We ran DFT-r2SCAN on a neutral Sc-on-Pd antisite defect (next to 8 Pd and 4 Sc) in tetragonal Pd₆ScLa (P4/mmm) (32 atoms/cell) and found that its mean radial displacement of the defect's first coordination shell (positive outward) is 0.032 Å and its largest displacement magnitude among host-lattice atoms is 0.204 Å.